When the gas-phase dissociative electron attachment e⁻ + SnH3(vinyl) → SnH3 + C2H3⁻ is calculated with PBE0-D3(BJ)//ωB97X-D3(BJ) (remark: not checked against measurements), the thermochemical threshold energy at 0 K is 2.60 eV.

We ran r2SCAN+rVV10 on a C atom (in C2H3O; bonded to O and C, and to Ru of the surface) of reacted MeCHO (split into C2H3O (on Ru) and H (on Ru)) on clean (0001) surface of ruthenium (surface coverage 0.99 nm⁻²) (remark: other products may be lower) and found that its bond length C-O is 1.26 Å, its bond length C-C is 1.50 Å, its bond length C-Ru (to the surface) is 2.02 Å and its height above the adsorbate-free surface's top heavy atom is 1.9 Å.